ωB97M-V//ωB97X-D3(BJ) predicts that the gas-phase dissociation AlMe2⁺ → AlMe + CH3⁺ (remark: not checked against measurements) has a D(0 K) of 5.51 eV.
ωB97M-V//ωB97X-D3(BJ) predicts that the gas-phase dissociation SiH2MeCl⁺ → SiHMeCl + H⁺ (remark: not checked against measurements) has a D(0 K) of 6.95 eV.
ωB97M-V//ωB97X-D3(BJ) predicts that the gas-phase dissociation AlH(OMe)⁻ → Al(OMe) + H⁻ (remark: not checked against measurements) has a D(0 K) of 1.73 eV.
ωB97M-V//ωB97X-D3(BJ) predicts that the gas-phase dissociation SnHEt3⁺ → SnEt3 + H⁺ (remark: not checked against measurements) has a D(0 K) of 8.47 eV.
ωB97M-V//ωB97X-D3(BJ) predicts that the gas-phase dissociation SiH3(iPr-amd)⁺ (rearranged) → SiH3 + iPr-amd⁺ (rearranged) (iPr-amd: N,N'-diisopropylacetamidinato) (remark: not checked against measurements) has a D(0 K) of 2.32 eV.
ωB97M-V//ωB97X-D3(BJ) predicts that the gas-phase dissociation ZnMe(OtBu)⁺ → ZnMe⁺ + OtBu (remark: not checked against measurements) has a D(0 K) of 2.38 eV.
ωB97M-V//ωB97X-D3(BJ) predicts that the fragmentation of gas-phase SnH₃(NH₂)⁺ to NH₂⁺ and neutral SnH₃ (remark: not checked against measurements) has a D(0 K) of 5.47 eV.
ωB97M-V//ωB97X-D3(BJ) gives the gas-phase dissociation SiMe2I⁻ → SiMeI⁻ + CH3 (remark: not checked against measurements) a D(0 K) of 3.12 eV.
ωB97M-V//ωB97X-D3(BJ) gives anion dissociation (GeFCl⁻ → GeCl⁻ + F, gas phase) (remark: not checked against measurements) a D(0 K) of 5.30 eV.
ωB97M-V//ωB97X-D3(BJ) gives the gas-phase dissociation SiMeCl3⁺ → SiCl3 + CH3⁺ (remark: not checked against measurements) a D(0 K) of 3.07 eV.
ωB97M-V//ωB97X-D3(BJ) gives the gas-phase dissociation ReO⁺ → Re⁺ + O (remark: not checked against measurements; a ground state's spin is unsure) a D(0 K) of 4.38 eV.
ωB97M-V//ωB97X-D3(BJ) predicts that removal of one neutral OH fragment from the free WF₂(OH)⁻ ion to leave WF₂⁻ (remark: not checked against measurements; a ground state's spin is unsure) has a D(0 K) of 4.31 eV.
ωB97M-V//ωB97X-D3(BJ) gives the gas-phase dissociation GaMe(OSiMe3)⁻ → GaMe + OSiMe3⁻ (remark: not checked against measurements) a D(0 K) of 1.74 eV.
ωB97M-V//ωB97X-D3(BJ) gives the IrH(PF₃)⁺ + PF₃ dissociation channel of isolated IrH(PF₃)₂⁺ (remark: not checked against measurements) a D(0 K) of 1.92 eV.
ωB97M-V//ωB97X-D3(BJ) gives the gas-phase dissociation MoPhF5⁺ (rearranged) → MoF5⁺ + Ph (remark: not checked against measurements) a D(0 K) of 3.66 eV.
ωB97M-V//ωB97X-D3(BJ) predicts that the gas-phase dissociation InMe2(StBu)⁻ → InMe2⁻ + StBu (remark: not checked against measurements) has a D(0 K) of 2.56 eV.
ωB97M-V//ωB97X-D3(BJ) gives formation of the F⁺ fragment ion from gaseous MnF₄⁺ by neutral loss of MnF₃ (remark: not checked against measurements) a D(0 K) of 7.49 eV.
ωB97M-V//ωB97X-D3(BJ) gives the gas-phase dissociation TeEtCl⁻ → TeCl⁻ + C2H5 (remark: not checked against measurements) a D(0 K) of 1.35 eV.
ωB97M-V//ωB97X-D3(BJ) gives the gas-phase dissociation PHF2⁺ → PHF⁺ + F (remark: not checked against measurements) a D(0 K) of 4.12 eV.
ωB97M-V//ωB97X-D3(BJ) gives the dissociation of NbOCl₃⁻ into NbOCl₂ and Cl⁻ in the gas phase (remark: not checked against measurements) a D(0 K) of 3.14 eV.
ωB97M-V//ωB97X-D3(BJ) predicts that the gas-phase dissociation ZrCl3(Me-amd)⁺ → ZrCl3⁺ + Me-amd (Me-amd: N,N'-dimethylacetamidinato) (remark: not checked against measurements) has a D(0 K) of 4.38 eV.
ωB97M-V//ωB97X-D3(BJ) gives the unimolecular decomposition of the free MoS cation to S + Mo⁺ (remark: not checked against measurements) a D(0 K) of 3.22 eV.
ωB97M-V//ωB97X-D3(BJ) gives the gas-phase dissociation Nb(O)Me2⁻ → Nb(O)Me + CH3⁻ (remark: not checked against measurements; a ground state's spin is unsure) a D(0 K) of 3.99 eV.
ωB97M-V//ωB97X-D3(BJ) gives formation of the O⁺ fragment ion from gaseous PtO₃⁺ by neutral loss of PtO₂ (remark: not checked against measurements; unsure, as CCSD(T) disagrees; the double hybrid and the other functionals disagree; spin-contaminated) a D(0 K) of 5.18 eV.